Computed values

[HSE06 ΔSCF on r2SCAN+rVV10 geometries] non-crystalline SiO2 carrying 4.1 OH per nm² of surface, surface O atom (bonded to Si, and to Hf of the adsorbate; 0.1 Å below the adsorbate-free surface's top heavy atom) beside the adsorbed product of the step O-H* + O-Hf(OMe)3* → (O)2Hf(OMe)2* + MeOH (earlier: Hf(OMe)4 monomer binds at O-H and loses OMe as MeOH), coverage 0.69 per nm² (remark: its lab check passed, but had no case like this; one small patch, and a learned potential made the glass; the surface is metastable, as it has a lower form; the product may have lower forms): O 1s binding energy (referenced to the vacuum level of the adsorbate-free surface, calibrated to one measured line) = 537.10 eV, O 1s core-level shift with respect to the substrate line = -1.07 eV